Computed values

aq. reaction producing CH3COOH + GeF2(OH)(GeH3) from CH3C(O)OOH + GeHF2(GeH3), un-ionized molecules at 1 M in pure water, without explicit solvation by ωB97M-V/SMD//B3LYP-D4 (remark: checked against only a few measurements) → Gibbs free energy of reaction at 25 °C -389.4 kJ mol⁻¹, ΔrE (electronic) -395.0 kJ mol⁻¹
amorphous In-Ga-Zn-O (In:Ga:Zn = 4:2:3), In atom (neighbours O at 2.12, 2.16, 2.19, 2.20, 2.30 and 2.60 Å; nearest metal In at 3.33 Å; 6.97 Å from the defect) at an O vacancy (charge +1; the missing O was bonded to 2 In and 2 Zn; nearest metals In at 2.0 Å, Zn at 2.2 Å, Zn at 2.6 Å, In at 3.2 Å and In at 3.5 Å) by LAK on r²SCAN geometries (remark: not checked against measurements; a learned potential made the glass; it may ionize in a larger cell; the isotropic part lacks core polarization; this form is never the stable one in HSE06) → isotropic ¹¹⁵In HFCC 147 MHz, principal hyperfine parameter Aii of ¹¹⁵In (smallest in magnitude) 145 MHz, principal value of A(¹¹⁵In) with the second-largest magnitude 146 MHz, A_max(¹¹⁵In) (hyperfine principal value of largest magnitude) 150 MHz
amorphous In-Ga-Zn-O (In:Ga:Zn = 1:3:2), Ga atom (bonded to 4 O; 3.77 Å from the defect) at an O vacancy (charge +2; the missing O was bonded to 3 Ga; nearest metals Ga at 1.7 Å, Ga at 1.9 Å, Zn at 3.1 Å, Zn at 3.3 Å and Ga at 3.4 Å) by r2SCAN meta-GGA (remark: not checked against measurements; a learned potential made the glass; includes a lasting rearrangement of the glass; without the cell's charged background, about 0.2 eV higher per unit of positive charge; with the core hole its sign may differ) → Ga 1s binding energy shift without final-state effects, relative to the Ga average in the defect-free film -0.35 eV, initial-state chemical shift of the Ga 1s XPS binding energy from the same atom's defect-free value 0.00 eV
TiCl4 adsorbed on a bare NiAl(110) slab, non-dissociative adsorption, θ = 1.08 nm⁻² by vdW-DF2 → shortest Ti_ads–Ni_surf bond distance 2.33 Å
bare W(110), reaction imidazole → N2C3H3* + H* (by N-H scission), 1.13 nm² cell by RPBE//r²SCAN+rVV10 (remark: not checked against measurements) → ΔE, separated reactants → adsorbed products, annealed surface -1.40 eV
clean α-Al2O3(0001) surface, N atom (bonded to N and C) of intact adsorbed benzotriazole, θ = 0.73 nm⁻² by r²SCAN ΔSCF on r²SCAN+rVV10 geometries (remark: not checked against measurements; less sure, as electrons probably drifted into a level that the hole pulls down) → core-level N 1s binding-energy shift (relative to N bonded to N and C in gaseous benzotriazole) -0.20 eV, final-state (screening) part of the N 1s shift (relative to N bonded to N and C in gaseous benzotriazole) -1.02 eV
InGaZnO4 with an amorphous structure, In atom (with a share of the trapped electrons; neighbours O at 2.16, 2.16, 2.21 and 2.29 Å; nearest metal Zn at 2.79 Å; 1.71 Å from the defect) at an O vacancy (charge 0; the missing O was bonded to 1 In and 3 Zn; nearest metals Zn at 1.6 Å, In at 1.7 Å, Zn at 1.8 Å, Zn at 2.8 Å and Zn at 3.3 Å) by LAK ΔSCF on r²SCAN geometries (remark: not checked against measurements; a learned potential made the glass; includes a lasting rearrangement of the glass) → In 3d BE shift vs. mean In BE of the defect-free film -0.54 eV
H2S on bare WC(0001) (W termination), non-dissociative adsorption, θ = 1.14 nm⁻² by vdW-DF2 (remark: the same calculation in r2SCAN+rVV10 missed its lab check; at best metastable, as a reacted form is lower in r2SCAN+rVV10) → Ead (negative values indicate attraction to the surface) -0.52 eV
the reaction CHOH* → CH* + OH* on Ir(211) by rev-vdW-DF2 (remark: this method missed its lab check) → barrier height from the adsorbed reactant to the transition state 0.88 eV
dissociation of adsorbed CoH(PF3)4 into adsorbed Co(PF3)4 and H on the Al/Co-terminated CoAl(110) surface by rev-vdW-DF2 (remark: this method puts whole depositions too far uphill) → reaction energy relative to isolated adsorbed species, without coadsorbate interactions -1.80 eV
4H-SiC in #186, F_C, 4H polytype, charge 0, spin 1/2, on the quasi-cubic site of C, about Cs symmetry, nucleus: Si with 4 C at 1.89 to 1.90 Å, 2.65 Å from the atom with the most spin, mean of 2 alike by DD-PBE0 on HSE06 geometries → integrated spin magnetization in the atom's Voronoi volume 0.064 electrons
the reaction CH3CH* → CH3* + CH* on Al/Sc-terminated Al3Sc(111) by rev-vdW-DF2 (remark: not checked against measurements) → reaction energy relative to isolated adsorbed species, without coadsorbate interactions 0.57 eV
hydrogenated amorphous SiC with 42 atomic percent hydrogen (simulated as Si40C44H60), reaction Si-CH3 + H2O → Si-OH + CH4 of one molecule with one Si-CH3 bond, attack at Si in 4-fold C coordination, breaking a typical 1.89 Å bond to C, which has 3 H and 1 Si nearest neighbors and bond angles of 104°, 109° and 122° with that bond by PBE0-D3(BJ) on r²SCAN+rVV10 geometries (remark: not checked against measurements; the glass is a bond-switching model) → ΔE(free molecule + empty glass → pre-reaction complex) -0.37 eV
Co in #225, free-standing [100] nanowire (d = 0.73 nm), 14 atoms per unit cell, T = 300 K, transport along the wire axis by r²SCAN on rescaled PBEsol geometries (remark: not checked against measurements) → ballistic conductance at E − EF = -0.2 eV 6.31 G₀, ballistic conductance at E − EF = -0.1 eV 6.11 G₀, ballistic conductance at E − EF = +0.1 eV 6.88 G₀, ballistic conductance at E − EF = +0.2 eV 5.85 G₀
alpha-quartz SiO2 in P3221, Br on O's site, net spin 0 μB at charge +1 and 1 μB at charge 0 by HISS (remark: this method missed its lab check) → donor level (+/0) above Ev 6.27 eV, donor level (+/0) below Ec 2.71 eV
isolated Ru⁰–Re⁰ atom pair, energies in the center-of-mass system, collision at zero impact parameter, lowest state found by scalar-relativistic Hartree-Fock (remark: not checked against measurements) → minimum interatomic separation R_min in a collision at 300 eV 0.949 Å, minimum interatomic separation R_min in a collision at 1000 eV 0.722 Å, minimum interatomic separation R_min in a collision at 3000 eV 0.531 Å